Relaxed structures from a DFT study of Si on C's site next to interstitial F in SiC (P63mc)

They can include metastable forms and reference structures, such as a clean host or a free molecule. Learned potentials proposed many of the starting structures, and made any amorphous part.

A periodic cell (C79FSi81, charge -1), relaxed in DD-r2SCAN (15.1% exact exchange):
161
Lattice="-6.1389 10.6329 0 7.6736 -2.6582 -10.0476 -12.2778 -5.3164 0" pbc="T T T"
Si 0.003 -5.32 -10.025
Si -4.609 -2.66 -10.04
Si -1.535 -2.665 -10.038
Si 1.533 -2.658 -10.043
Si -6.152 0.001 -10.035
Si -3.076 0.001 -10.036
Si 0.002 -0.001 -10.041
Si 3.078 -0.001 -10.04
Si 6.141 -0.003 -10.047
Si -4.605 2.67 -10.035
Si -1.532 2.659 -10.042
Si 1.543 2.657 -10.044
Si -3.069 5.319 -10.044
C -9.211 -0.076 -8.259
C -10.825 2.636 -8.28
C -7.595 2.639 -8.273
C -6.138 -5.324 -8.168
C -3.076 -5.231 -8.218
C -7.673 -2.671 -8.168
C 1.53 -2.656 -8.164
C 4.587 -2.655 -8.172
C -4.617 -2.647 -8.159
C -1.53 -2.645 -8.158
C -6.146 -0.006 -8.151
C -3.073 0.002 -8.155
C -0.001 0 -8.161
C 3.07 -0.005 -8.161
C 1.535 2.648 -8.165
C -4.587 2.668 -8.157
C -1.529 2.657 -8.161
C -6.136 5.316 -8.152
C -3.066 5.32 -8.162
C -0.001 5.307 -8.163
Si -9.211 1.732 -7.802
Si -0.016 7.089 -7.557
Si -4.57 -6.222 -7.524
Si -6.141 -3.559 -7.536
Si -3.075 -3.525 -7.548
Si -0.003 -3.547 -7.532
Si -7.685 -0.9 -7.543
Si -4.614 -0.885 -7.531
Si -1.536 -0.884 -7.534
Si 1.533 -0.886 -7.536
Si 4.61 -0.884 -7.536
Si -6.127 1.777 -7.549
Si -3.063 1.776 -7.533
Si 0.002 1.767 -7.537
Si 3.07 1.766 -7.538
Si -7.712 4.416 -7.522
Si -4.606 4.439 -7.527
Si -1.532 4.43 -7.536
Si 1.54 4.417 -7.545
Si -3.077 7.093 -7.539
F -9.21 3.578 -6.851
C -12.36 1.778 -5.653
C -7.698 -6.195 -5.642
C -9.211 -3.548 -5.647
C -6.149 -3.535 -5.643
C -3.077 -3.535 -5.65
C -10.782 -0.959 -5.647
C -7.648 -0.944 -5.646
C -4.609 -0.883 -5.644
C -1.545 -0.891 -5.647
C 1.528 -0.876 -5.648
Si -9.21 1.718 -5.624
C -0.009 1.746 -5.649
C -6.056 1.783 -5.647
C -3.04 1.773 -5.646
C -4.579 4.442 -5.636
C -1.527 4.431 -5.649
C -10.845 4.53 -5.595
C -7.572 4.54 -5.595
C -6.129 7.126 -5.644
C -3.097 7.094 -5.649
Si -6.192 -5.272 -4.994
Si -7.663 -2.68 -5.025
Si -4.61 -2.657 -5.027
Si -1.544 -2.659 -5.031
Si -12.276 0.006 -5.029
Si -6.141 0.007 -5.027
Si -3.073 0 -5.03
Si -0.013 -0.012 -5.029
Si 3.057 0.003 -5.026
Si 1.513 2.616 -5.025
Si -4.554 2.667 -5.024
Si -1.521 2.66 -5.031
Si -9.211 5.329 -5.008
Si -3.054 5.323 -5.028
Si -6.082 5.376 -4.997
Si -4.61 7.993 -5.03
Si -1.58 7.981 -5.027
Si -9.215 -0.268 -4.892
Si -10.955 2.787 -4.93
Si -7.463 2.793 -4.93
C -1.53 2.662 -3.154
C -4.604 7.976 -3.151
C -9.213 -5.313 -3.142
C -10.746 -2.668 -3.138
C -7.676 -2.66 -3.139
C -4.609 -2.658 -3.139
C -12.274 0.003 -3.143
C -6.143 0.002 -3.141
C -3.078 -0.002 -3.15
C -0.01 -0.006 -3.15
C -13.82 2.662 -3.14
C -10.785 2.678 -3.062
C -7.634 2.68 -3.065
C -4.591 2.664 -3.135
C -12.297 5.326 -3.114
C -9.209 5.321 -3.124
C -6.118 5.329 -3.118
C -3.056 5.319 -3.146
C -7.681 7.97 -3.148
C -9.212 -0.056 -3.04
Si -10.752 -4.436 -2.514
Si -7.675 -4.421 -2.505
Si -12.278 -1.772 -2.516
Si -9.207 -1.808 -2.459
Si -6.143 -1.772 -2.509
Si -3.072 -1.774 -2.515
Si -13.808 0.891 -2.51
Si -10.749 0.882 -2.491
Si -7.67 0.883 -2.494
Si -4.606 0.889 -2.514
Si -1.546 0.89 -2.532
Si -15.352 3.544 -2.522
Si -3.058 3.547 -2.512
Si -12.306 3.56 -2.463
Si -9.209 3.55 -2.497
Si -6.11 3.56 -2.469
Si -10.749 6.204 -2.502
Si -7.667 6.203 -2.506
Si -4.589 6.201 -2.516
Si -6.146 8.852 -2.529
C -1.556 0.896 -0.661
C -6.142 8.845 -0.654
C -10.749 -4.431 -0.636
C -12.284 -1.767 -0.635
C -9.201 -1.789 -0.596
C -6.139 -1.77 -0.619
C -13.811 0.889 -0.62
C -10.746 0.884 -0.604
C -7.674 0.885 -0.609
C -4.61 0.887 -0.625
C -15.349 3.536 -0.647
C -9.21 3.544 -0.608
C -6.125 3.546 -0.595
C -3.064 3.542 -0.626
C -12.294 3.553 -0.587
C -13.797 6.217 -0.639
C -10.739 6.204 -0.615
C -7.669 6.199 -0.617
C -4.594 6.178 -0.648
C -9.207 8.86 -0.624
Si -0.034 -0.002 -0.058
Si -4.605 7.941 -0.056
Si -10.749 -2.649 -0.004
Si -3.074 0.004 -0.008
Si -15.322 5.32 -0.049
Si -3.065 5.309 -0.002
Si -7.67 7.972 -0.002

A periodic cell (C79FSi81, charge +3), relaxed in r2SCAN:
161
Lattice="-6.1558 10.6621 0 7.6947 -2.6655 -10.0771 -12.3115 -5.3311 0" pbc="T T T"
Si -7.69 -2.664 -10.076
Si 1.52 -2.667 -10.072
Si -4.61 -2.647 -10.074
Si 3.064 0.003 -10.068
Si -3.089 5.316 -10.071
Si -6.153 -5.243 -10.041
Si 4.534 -2.713 -10.042
F -9.995 2.226 -8.732
Si -11.48 3.079 -8.667
C -3.027 -5.274 -8.2
C -6.241 -5.216 -8.165
C -7.711 -2.653 -8.193
C -4.623 -2.657 -8.185
C 1.483 -2.66 -8.184
C 4.458 -2.655 -8.166
C -1.542 -2.636 -8.189
C -9.196 -0.064 -8.194
C -6.142 -0.002 -8.185
C -3.074 -0.003 -8.183
C -0.006 0.01 -8.185
C 3.045 0.014 -8.181
C -1.54 2.639 -8.186
C -7.598 2.667 -8.192
C -4.58 2.665 -8.192
C 1.533 2.671 -8.185
C -6.156 5.331 -8.19
C -3.088 5.326 -8.184
C -0.03 5.266 -8.199
Si -0.031 -3.553 -7.561
Si -3.062 -3.507 -7.563
Si -7.664 -0.923 -7.551
Si -4.606 -0.885 -7.553
Si -1.535 -0.873 -7.557
Si 1.511 -0.885 -7.556
Si -6.078 1.773 -7.552
Si -3.067 1.765 -7.556
Si 0 1.774 -7.557
Si 3.067 1.791 -7.557
Si -4.62 4.436 -7.556
Si -1.567 4.394 -7.558
Si 1.539 4.436 -7.551
Si -4.615 -5.905 -7.487
Si -6.191 -3.482 -7.535
Si 4.553 -0.857 -7.529
Si -8.919 1.605 -7.511
Si -7.677 4.449 -7.546
Si -0.281 6.957 -7.489
Si -3.179 7.097 -7.543
C -7.694 -6.22 -5.658
C -3.087 -3.55 -5.673
C -9.232 -3.546 -5.665
C -6.162 -3.536 -5.651
C -10.777 -0.877 -5.669
C -7.691 -0.883 -5.66
C -4.613 -0.885 -5.652
C -9.235 1.784 -5.711
C -6.148 1.777 -5.661
C -3.076 1.774 -5.653
C -7.698 4.447 -5.662
C -4.62 4.437 -5.662
C -1.542 4.432 -5.657
C -6.166 7.104 -5.667
C -3.092 7.097 -5.661
C -1.532 -0.885 -5.636
C 1.537 -0.89 -5.641
C -12.342 1.764 -5.648
C 0.004 1.772 -5.638
C -10.777 4.473 -5.648
Si -9.222 -5.325 -5.055
Si -1.55 -2.68 -5.059
Si -10.762 -2.648 -5.059
Si 0.008 -0.004 -5.057
Si -10.787 2.674 -5.083
Si -4.62 7.978 -5.056
Si -6.167 -5.311 -5.025
Si -7.696 -2.655 -5.028
Si -4.617 -2.66 -5.032
Si -9.235 -0.008 -5.04
Si -6.151 0.003 -5.031
Si -3.08 0.002 -5.046
Si -7.679 2.681 -5.038
Si -4.615 2.667 -5.034
Si -1.543 2.661 -5.047
Si -9.223 5.344 -5.025
Si -6.155 5.329 -5.041
Si -3.085 5.321 -5.037
Si -0.007 5.316 -5.023
Si -1.564 7.997 -5.027
C -9.193 -5.339 -3.18
C -10.756 -2.624 -3.18
C -9.228 0.016 -3.16
C -10.772 2.662 -3.187
C -7.696 2.664 -3.159
C -6.154 5.324 -3.153
C -3.069 5.317 -3.151
C -7.722 7.964 -3.179
C -4.591 7.965 -3.179
C -7.689 -2.66 -3.145
C -4.614 -2.666 -3.145
C -12.311 -0.004 -3.144
C -6.153 0 -3.146
C -3.081 -0.007 -3.12
C -13.851 2.661 -3.149
C -4.615 2.662 -3.145
C -1.532 2.666 -3.123
C -12.301 5.331 -3.149
C -9.234 5.323 -3.149
C 0.023 -0.013 -2.995
Si -10.622 -4.355 -2.593
Si -1.586 0.912 -2.627
Si -6.156 8.714 -2.593
Si -7.662 -4.435 -2.519
Si -12.294 -1.764 -2.51
Si -6.15 -1.774 -2.512
Si -3.084 -1.8 -2.512
Si -9.21 -1.75 -2.521
Si -13.849 0.885 -2.515
Si -10.77 0.896 -2.526
Si -7.69 0.895 -2.521
Si -4.637 0.897 -2.51
Si -15.378 3.547 -2.527
Si -9.237 3.546 -2.529
Si -12.304 3.551 -2.527
Si -6.158 3.551 -2.519
Si -3.093 3.557 -2.511
Si -10.764 6.216 -2.515
Si -7.699 6.188 -2.52
Si -4.607 6.188 -2.525
Si 0.105 -0.058 -0.969
C -10.689 -4.407 -0.716
C -6.145 8.8 -0.715
C -12.302 -1.773 -0.618
C -9.225 -1.765 -0.629
C -6.151 -1.775 -0.619
C -13.849 0.885 -0.624
C -10.769 0.893 -0.632
C -7.694 0.894 -0.63
C -4.619 0.893 -0.621
C -9.234 3.549 -0.633
C -3.081 3.543 -0.623
C -15.382 3.551 -0.631
C -12.303 3.55 -0.631
C -6.157 3.552 -0.625
C -13.825 6.222 -0.629
C -10.761 6.216 -0.624
C -7.694 6.211 -0.628
C -4.61 6.2 -0.633
C -9.233 8.876 -0.619
C -1.454 0.838 -0.364
Si -7.689 -2.663 0
Si -10.757 -2.645 -0.01
Si -9.232 0.014 -0.002
Si -13.834 2.661 -0.001
Si -10.767 2.665 -0.001
Si -7.698 2.667 -0.003
Si -15.338 5.323 -0.018
Si -12.291 5.325 -0.003
Si -9.232 5.318 -0.002
Si -6.157 5.325 0
Si -7.706 7.976 -0.01
Si -4.586 7.963 -0.02

A periodic cell (C79FSi81, charge +1), relaxed in r2SCAN:
161
Lattice="-6.1558 10.6621 0 7.6947 -2.6655 -10.0771 -12.3115 -5.3311 0" pbc="T T T"
Si -0.004 -5.331 -10.07
Si -1.539 -2.66 -10.075
Si -6.152 -0.004 -10.076
Si -3.077 -0.005 -10.07
Si 0.005 0.002 -10.076
Si -4.609 2.667 -10.075
Si -1.535 2.662 -10.075
Si 1.546 2.67 -10.072
F -4.621 -7.425 -9.236
C -6.167 -5.31 -8.188
C -3.058 -5.298 -8.18
C -7.691 -2.686 -8.199
C -4.621 -2.675 -8.189
C 1.505 -2.664 -8.195
C 4.535 -2.666 -8.219
C -1.534 -2.648 -8.189
C -9.188 -0.083 -8.201
C -6.151 -0.007 -8.189
C -3.079 -0.013 -8.186
C 0.005 0.002 -8.191
C 3.081 -0.009 -8.19
C -1.546 2.63 -8.191
C -7.617 2.67 -8.205
C -4.588 2.665 -8.191
C 1.543 2.663 -8.186
C -0.05 5.246 -8.203
C -6.162 5.329 -8.183
C -3.09 5.327 -8.193
Si -10.774 2.621 -7.718
Si -0.015 -3.554 -7.56
Si -6.175 -3.546 -7.562
Si -3.058 -3.525 -7.562
Si -7.67 -0.941 -7.561
Si -4.618 -0.9 -7.566
Si -1.531 -0.881 -7.562
Si 1.534 -0.89 -7.565
Si 4.621 -0.895 -7.554
Si -6.101 1.777 -7.564
Si -3.074 1.759 -7.565
Si 0.004 1.77 -7.564
Si 3.08 1.769 -7.566
Si -4.623 4.44 -7.558
Si -1.574 4.387 -7.57
Si 1.538 4.436 -7.557
Si -3.136 7.109 -7.572
Si -8.94 1.6 -7.459
Si -7.695 4.444 -7.538
Si -0.298 6.929 -7.464
Si -4.612 -5.922 -7.315
C -7.675 -6.224 -5.662
C -9.232 -3.552 -5.675
C -6.168 -3.545 -5.659
C -3.075 -3.539 -5.662
C -10.775 -0.868 -5.669
C -7.7 -0.89 -5.664
C -4.631 -0.894 -5.68
C -1.536 -0.881 -5.664
C 1.539 -0.886 -5.666
C -6.151 1.781 -5.666
C -3.081 1.776 -5.675
C 0.001 1.78 -5.667
C -4.62 4.445 -5.664
C -1.545 4.447 -5.679
C -6.16 7.109 -5.666
C -3.083 7.112 -5.674
C -12.351 1.76 -5.584
C -9.196 1.764 -5.58
C -7.704 4.447 -5.642
C -10.77 4.546 -5.472
Si -1.54 -2.66 -5.053
Si -3.098 -0.006 -5.076
Si 0.002 0.004 -5.051
Si 3.095 -0.003 -5.071
Si -1.545 2.676 -5.071
Si 1.543 2.683 -5.071
Si -4.617 7.995 -5.056
Si -6.18 -5.291 -4.966
Si -7.701 -2.661 -5.036
Si -4.623 -2.662 -5.042
Si -9.23 -0.013 -5.004
Si -6.16 0 -5.045
Si -13.872 2.673 -5.006
Si -10.772 2.694 -4.979
Si -7.67 2.676 -4.998
Si -4.613 2.668 -5.042
Si -6.154 5.334 -5.036
Si -3.081 5.334 -5.046
Si -0.009 5.315 -5.009
Si -9.206 5.375 -4.963
C -9.2 -5.341 -3.199
C -4.623 -2.668 -3.153
C -10.765 -2.634 -3.198
C -6.168 -0.001 -3.157
C -3.118 -0.014 -3.207
C -4.617 2.669 -3.155
C -1.546 2.694 -3.2
C -3.076 5.336 -3.157
C -7.706 7.988 -3.168
C -4.605 7.989 -3.171
C -7.7 -2.663 -3.147
C -12.313 -0.009 -3.131
C -9.236 -0.002 -3.128
C -0.001 0.008 -3.115
C -13.856 2.669 -3.13
C -10.773 2.665 -3.114
C -7.684 2.674 -3.124
C -12.324 5.342 -3.1
C -9.214 5.343 -3.098
C -6.15 5.335 -3.147
Si -10.685 -4.395 -2.635
Si -1.632 0.932 -2.639
Si -6.156 8.821 -2.581
Si -7.692 -4.433 -2.504
Si -12.312 -1.784 -2.531
Si -9.229 -1.77 -2.513
Si -6.16 -1.776 -2.519
Si -3.087 -1.779 -2.538
Si -13.851 0.886 -2.512
Si -10.775 0.882 -2.5
Si -7.696 0.892 -2.511
Si -4.635 0.89 -2.534
Si -15.388 3.559 -2.526
Si -12.317 3.559 -2.495
Si -9.224 3.558 -2.495
Si -6.147 3.56 -2.507
Si -3.082 3.562 -2.53
Si -10.769 6.224 -2.5
Si -7.681 6.219 -2.498
Si -4.61 6.215 -2.523
C -10.679 -4.404 -0.795
C -1.635 0.924 -0.801
Si -0.001 0.041 -0.74
C -6.155 8.872 -0.671
C -12.311 -1.791 -0.635
C -9.233 -1.773 -0.617
C -6.161 -1.777 -0.625
C -13.849 0.885 -0.622
C -10.776 0.883 -0.614
C -7.698 0.892 -0.623
C -4.633 0.888 -0.639
C -15.385 3.557 -0.632
C -12.31 3.553 -0.61
C -9.231 3.552 -0.612
C -6.149 3.56 -0.617
C -3.078 3.557 -0.631
C -13.844 6.223 -0.617
C -10.767 6.221 -0.614
C -7.685 6.226 -0.613
C -4.614 6.226 -0.63
C -9.241 8.883 -0.642
Si -10.769 -2.665 -0.018
Si -12.313 -0.009 0
Si -6.168 0 -0.005
Si -3.096 -0.004 -0.044
Si -16.913 2.669 -0.01
Si -4.616 2.663 -0.003
Si -1.542 2.664 -0.025
Si -15.378 5.331 -0.029
Si -3.077 5.33 -0.006
Si -10.781 7.996 -0.003
Si -7.711 8.001 -0.01
